Calculated properties

Calculations on P on In's site in wurtzite InN (P63mc) with DD-RSH-CAM yield a r_min(P–N), charge state q = +2 of 1.71 Å and an off-center displacement of P (charge state +2) of 0.00 Å.

With optB88-vdW//rev-vdW-DF2, we obtain for Mo(PF2)2(PF3)2(ads) → Mo(PF2)2(PF3)(ads) + PF3(ads) on Mo(110) (remark: this method puts whole depositions too far uphill; a ligand is bound by another atom than usual) a reaction energy relative to isolated adsorbed species, without coadsorbate interactions of -0.41 eV.

With PBEsol (partly with r2SCAN force constants) + T-matrix and Boltzmann transport, we obtain for Hf on C's site in C (Fd-3m) (neutral, 1e20 defects/cm³, 300 K, relaxation-time approximation) (remark: the same calculation in r2SCAN missed its lab check; from a small supercell, whose images affect the defect strongly) a phonon frequency f_50 at 50% of the accumulated κ_ph of 13 THz and a phonon MFP Λ at κ_cum/κ_L = 50% of 100 nm.

Calculations on the etch step (*C)3SiH + H2O(g) → (*C)3Si(OH) + H2(g) (H2O replacing H) on SiC (4H polytype, (0001) surface, each top Si singly H-terminated) (supercell cross-section 0.98 nm²) with HSE06-D3(BJ)//r2SCAN+rVV10 (remark: on the hexagonally stacked one of this polytype's two terraces) yield an E_LUMO of the reacted slab (E_vac = 0, any gas product removed) of -3.00 eV.

With harmonic transition-state theory on rev-vdW-DF2, we obtain for the decomposition step of surface-bound cyclic CH(CH2CH3)CH2CH2CH2CH2 to cyclic C(CH2CH3)CH2CH2CH2CH2 plus adsorbed H on Ru(10-11) (remark: this method missed its lab check on barriers) a log10(k_f/s⁻¹) at 200 °C of 7.6, a log10(k_f/s⁻¹) at 300 °C of 8.4, a log10(k_f/s⁻¹) at 400 °C of 8.9, a log10(k_rev/s⁻¹) at 300 °C, per site at unit coverages of 6.6 and a log10 of the reactive sticking probability at 300 °C of -0.4.

With PBEsol ΔSCF on r2SCAN+rVV10 geometries, we obtain for an F atom (bonded to W, and to Al of the surface; F-W 2.09 Å, F-surface Al 1.80 Å) of intact adsorbed WF6 on pristine α-Al2O3(0001) (surface coverage 0.73 nm⁻²) (remark: its lab check passed, but had no case like this; partly dissociated, with a bond stretched by over 18%; at best metastable, as a reacted form is lower; a bond of the surface opens) a F 1s binding energy (referenced to the vacuum level of the adsorbate-free surface, calibrated to one measured line) of 691.58 eV.

Calculations on the (021) surface of ScSi (Cmcm) (outer planes as cut: Si/Si/Sc/Sc at depths of 0.0/0.5/1.6/1.8 Å, axes: 4.0 × 9.9 × 3.7 Å) with rev-vdW-DF2 (remark: not checked against measurements) yield a work function of 5.04 eV.

Calculations on a polar o-phase (Pca21) HfO2 (011) film with 8 layers of metal ions and vacuum on both sides (polar axis ∥ c, double-sided HF adsorption at 3 per 37 Å² per face) with LDA on r2SCAN+rVV10 geometries (remark: not checked against measurements; sensitive to the arrangement of H) yield a vacuum level on the side the polarization points toward minus that on the opposite side of -1.49 eV.

With PBE0-D3(BJ)/SMD//B3LYP-D4 with no outer waters, we obtain for the binding of C2H6O7P2²⁻ to [Ga(H2O)6]³⁺ in water to give [Ga(C2H6O7P2)(H2O)4]⁺ and 2 H2O (ligand, in any protonation state: 1-hydroxyethane-1,1-diphosphonate) (remark: the same calculation in ωB97M-V/SMD missed its lab check; the method's mean absolute error on like measurements is 8.8 log units) a log10 of the stability constant at 25 °C of 26.0.

With r2SCAN-D4/SMD//B3LYP-D4, we obtain for the oxidation of the Ge–H bond in the Ge cluster model GeH2(GeH3)-H by peracetic acid in aqueous solution (etchant conc. 1 M, single-step oxidation, 3 added explicit H₂O) (remark: this method missed its lab check; B3LYP-D4 and ωB97M-V disagree, so the saddle may be misplaced; ωB97M-V's barriers for Ge and SiGe are far above those from measured etch rates) a Gibbs free energy barrier at 25 °C (largest rise from the reactants or any preceding minimum) of 68.3 kJ mol⁻¹ and a per-bond log10 TST rate (rate in s⁻¹) for 1 M etchant at T = 25 °C of 0.8.

Calculations on the gas-phase reaction Ru(C6H6)(cod) → Ru(cod) + C6H6 (cod: 1,5-cyclooctadiene) with PBE0-D3(BJ) yield a shortest Ru-C distance to the leaving ligand in the reactant of 2.185 Å, a r_max(Ru–C), leaving ligand, reactant of 2.249 Å, a Wiberg-Mayer bond order to the leaving group (total) of 1.70, a sum of Bader atomic charges over the leaving ligand in the reactant of -0.17 e and an electronic bond dissociation energy without fragment relaxation of 285 kJ mol⁻¹.

With r2SCAN on r2SCAN+rVV10 geometries, we obtain for an F atom (bonded to 2 W of the surface) of adsorbed atomic F on bare (110)-oriented tungsten surface (surface coverage 0.88 nm⁻²) a F Bader charge (ground state) of -0.73 e, a Bader atomic charge q(F) in the core-hole final state, hole charge counted of -0.07 e and an adsorbate's uptake of Bader electrons in response to core ionisation (overstates the charge transfer) of 0.34.